Computed values

Calculations on Zr7MnCo12CuSn7 in F-43m with GGA-PBEsol yield an E_form of -0.40 eV per atom.

Calculations on monoclinic Ni₃GeO₅ in No. 12 with r2SCAN+U yield an E_form of -1.45 eV per atom.

Calculations on trigonal Zr₄N₃Cl₂ in No. 164 with r2SCAN+D4 yield an E_form of -2.00 eV per atom.

Calculations on Zn3BeS4 in P-4m2 with r2SCAN meta-GGA yield an E_form of -1.02 eV per atom.

With HSE06 hybrid DFT, we obtain for rhombohedral BaZn(CO₃)₂ in No. 167 an E_form of -1.92 eV per atom.

With r2SCAN meta-GGA, we obtain for HfPo7O16 in C2/c an E_form of -1.41 eV per atom.

With HSEsol, we obtain for β-magnesium dihydride in No. 205 an E_form of -0.23 eV per atom. Measurements on MgH2 (P42/mnm) find a formation enthalpy of -74 kJ/mol (from hydrogen-saturated metal and H2 gas, van't Hoff plot).

With r2SCAN meta-GGA, we obtain for orthorhombic Sn₅SeS₄ in No. 40 an E_form of -0.46 eV per atom.